First-principles data

Task: estimate the r2SCAN with semicore states result for an O atom (bonded to 1 In and 2 Zn at 1.94 to 2.09 Å) in amorphous indium-zinc oxide (1:3 In:Zn) (defect-free, quenched sample 7) (remark: such values missed their lab check; a learned potential made the glass).
Answer: nuclear quadrupole coupling constant C_Q of ¹⁷O -4.70 MHz